{"formula": "Zn5MgO6", "sg": "No. 146", "case": "+2% biaxial strain in the (0001) plane", "xc": "MACE-MPA-0 (machine-learned potential)", "elastic strain energy [meV atom⁻¹]": 6.140, "mean biaxial stress (tension positive) [GPa]": 3.843}
{"formula": "W2HfTaN4", "sg": "No. 8", "xc": "r2SCAN", "ΔEf [eV per atom]": -0.97}